Formula	Symmetry	Functional	Computed least direct gap [eV]
Mg2Mn3O8	C2/m	HSE06	3.80
MgMn2F6	P42/mnm	HSE06	5.40